We ran r²SCAN on aluminum vacancy near the interface of (0001)-oriented Al0.25Ga0.75N with Al2O3 (6.0 Å into Al0.25Ga0.75N from interface 1, Ga-polarity (0001) face of Al0.25Ga0.75N touching Al2O3, 4 bonds to N) (remark: one site in one model; one charge is only metastable; the defect moves or rebonds away from this site; the same calculation in HSE06 missed its lab check) and found that its thermodynamic charge-state transition energy (+4/+3) from the valence band top of Al0.25Ga0.75N is -0.36 eV.

We ran r²SCAN on (V_N + F) near the interface of polar-oriented Al0.25Ga0.75N with overlying Si3N4 (site in Al0.25Ga0.75N, distance to interface 1 = 3.9 Å, Al0.25Ga0.75N(0001) metal face next to Si3N4) (remark: one site in one model; the same calculation in HSE06 missed its lab check) and found that its thermodynamic charge-state transition energy (+2/0) from the valence band top of Al0.25Ga0.75N is 2.07 eV.